DFT results

- dried amorphous SiO2 surface exposing strained Si sites (free OH density 1.4 nm⁻²), reaction GeCl4 → GeCl3* + Cl*, 1.45 nm² cell: r2SCAN+rVV10 (remark: one patch of a glass that a learned potential made; the slab has a lower form) length of the new Cl-Si bond in the product 2.05 Å, length of the new Ge-O bond in the product 1.76 Å
- otherwise adsorbate-free Si0.5Ge0.5(001) 2×1 surface, epitaxially strained to Si (−2.0%), reaction SiCl2* → SiCl* + Cl* (decomposition of an adsorbed fragment; the group's Cl moves to a surface Si atom that is two bonds from its site) bridging the two atoms of one dimer (Si and Si), 2.36 nm² cell: r2SCAN+rVV10 (remark: one random arrangement of the alloy) length of the new Cl-Si bond in the product 2.09 Å